First-principles data

Formula  Space group  Case  Method  Remark  Result
gas-phase reaction HfH3 → HfH2 + H  -  -  ωB97M(2)//PBE0-D3(BJ)  not checked against measurements  bond dissociation enthalpy at 298 K 315.2 kJ/mol
Mo3Al  Pm-3n, no. 223  substitutional Ru on the Al site (RuAl)  DFT (r2SCAN)  not checked against measurements  formation energy relative to that of Ru's most stable site (extreme Mo-rich limit, where a native defect costs no energy) 0.00 eV; formation energy relative to that of Ru's most stable site (extreme Al-rich limit, where a native defect costs no energy) 2.44 eV; formation energy relative to that of Ru's most stable site (chemical potentials midway between their two extremes) 1.06 eV
gas-phase reaction TaCl4(OtBu) → TaCl4 + OtBu  -  -  a collision-limit estimate on r2SCAN-D4//PBE0-D3(BJ)  not checked against measurements  log10 of an upper bound on the high-pressure rate constant in s⁻¹ (200 °C) -24.1; log10 of an upper bound on the high-pressure rate constant in s⁻¹ (300 °C) -16.5; log10 of an upper bound on the high-pressure rate constant in s⁻¹ (400 °C) -11.1
interstitial H in a stack of amorphous SiO2 between Ru(0001) electrodes with 1.1 more O per nm²  -  9.7 Å from the electrode's outer plane at interface 1, in the amorphous SiO2, 10.5×10¹³ per cm²  LAK  one site in one model; a lone defect's would differ; only one void was searched; not checked against measurements  formation energy at the electrode's Fermi level (against H2 molecules) 1.82 eV
splitting of a C6 chain into 2 CCC units (all species adsorbed) on the silicon-terminated (10-12) face of NbSi2  -  chain-C6: a chain of bare carbon atoms  harmonic transition-state theory on RPBE//rev-vdW-DF2  the surface itself rearranges  log10 of the forward rate constant in s⁻¹ (200 °C) -1.3; log10 of the forward rate constant in s⁻¹ (300 °C) 1.5; log10 of the forward rate constant in s⁻¹ (400 °C) 3.5; log10 of the backward rate constant in s⁻¹ (300 °C, per site at unit coverages) -3.7
clean Cu(111) surface  -  reaction HfCp(NMe2)3 → Hf(C5H5)(NMe2)2* + NMe2* (HfCp(NMe2)3 = (cyclopentadienyl)tris(dimethylamido)hafnium), surface cell area 0.88 nm², p = 10 Pa  transition-state theory on optB88-vdW//r2SCAN+rVV10  r2SCAN+rVV10 missed its lab check on sticking probabilities; crowded by its periodic images  log10 of the rate constant of the reaction from the adsorbed state in s⁻¹ (250 °C) 6.0
O added to a threefold-coordinated Si atom (bonded to three C) near the interface of SiO2 with the polar surfaces of 4H-SiC  -  in the 4H-SiC, 0.8 Å away from interface 1 with SiO2, Si face (0001)  hybrid DFT (HSE06)  one site in one model  net spin moment (charge state 0) 1 μB; length of the O atom's shortest bond, to Si (charge state 0) 1.63 Å; intrinsic atomic orbital (IAO) charge of the O atom (charge state 0) -0.56 e; largest Hirshfeld spin of one atom, on O (charge state 0) 0.71 μB
gadolinium-doped HfO2 in the polar Pca2_1 phase, Gd on 6.25% of cation sites with compensating V_O on 1.56% of O sites  -  (001) film, biaxial strain ε = +2%, one quasi-random cation arrangement in a Hf30Gd2O63 cell  r2SCAN+rVV10  -  mean Bader charge of Gd 2.20 e; mean Bader charge of Hf 2.73 e; mean Bader charge of O -1.37 e
individual HF molecule on an unsupported graphene monolayer containing a single-ring six-vacancy cluster with 6 N_C substitutions on its rim  -  -  RPBE-D3(0) on r2SCAN+rVV10 geometries  r2SCAN+rVV10 missed its lab check on the few such cases measured; partly strain, at r2SCAN+rVV10's lattice constant; only a gas that has settled in a well meets a barrier  energy relative to the free gas (at the transition state for passing through) -0.008 eV
the reaction SiCl2N(CH3)2* → SiClN(CH3)2* + Cl* on Ni/Si-terminated NiSi(111)  -  -  rev-vdW-DF2  not checked against measurements; the surface itself rearranges  reaction energy (each species adsorbed separately) -0.49 eV
NH2NH* → NH2N* + H* on the N-terminated ε-TaN(10-11) surface  -  -  harmonic transition-state theory on rev-vdW-DF2  this method missed its lab check on barriers  log10 of the forward rate constant in s⁻¹ (200 °C) 5.4; log10 of the forward rate constant in s⁻¹ (300 °C) 6.8; log10 of the forward rate constant in s⁻¹ (400 °C) 7.7; log10 of the backward rate constant in s⁻¹ (300 °C, per site at unit coverages) -1.4
monoclinic HfO2  P2_1/c, no. 14  substitutional As on the O site (AsO), 3-fold O site, q = -1, As relaxed off-site, no phonon-carrier scattering, isotropic average  HSE06 (partly with r2SCAN force constants) + T-matrix and Boltzmann transport  the same calculation in r2SCAN missed its lab check on dopants that give free carriers; the defect's scattering is probably a little low; the host's anharmonic force constants fit less well than usual  lattice thermal conductivity at 300 K (1e17 defects/cm³) 13.0 W/(m K); lattice thermal conductivity at 300 K (1e18 defects/cm³) 13.0 W/(m K); lattice thermal conductivity at 300 K (1e19 defects/cm³) 12.4 W/(m K); lattice thermal conductivity at 300 K (1e20 defects/cm³) 9.39 W/(m K); lattice thermal conductivity at 300 K (1e21 defects/cm³) 4.57 W/(m K)